Simulation summary

According to hybrid DFT (HSE06), a nearest-neighbor C_N–Mg_B pair in c-boron nitride (charge -1, spin 1/2, about C3v symmetry, nucleus: B with 4 N at 1.56 to 1.57 Å, 2.71 Å from the atom with the most spin, mean of 3 alike) (remark: in a test radical the isotropic part was over 25% off the all-electron value) has a ¹¹B isotropic HFCC of -0.08 MHz and a ¹¹B anisotropic hyperfine constant b (A∥ = a + 2b) of 1.12 MHz.